Computed values

Crystal; Theory; Remark; Activation energy from the adsorbed reactant [eV]
reaction Rh(MeCp)* → Rh(cyclo[C(CH2)CHCHCHCH])* + H* on Rh(100); r2SCAN+rVV10//rev-vdW-DF2; "the same calculation in rev-vdW-DF2 missed its lab check; a ligand is bound by another atom than usual; an adsorbate's ring lies on the surface, and has nearly left its metal; the barrier may be too low, as DFT didn't follow the whole path"; 0.49
CHCCHCHCCH2C(ads) → CCH2CCHCHCC(ads) + H(ads) on the Ir(100) surface; r2SCAN+rVV10//rev-vdW-DF2; the same calculation in rev-vdW-DF2 missed its lab check; 0.97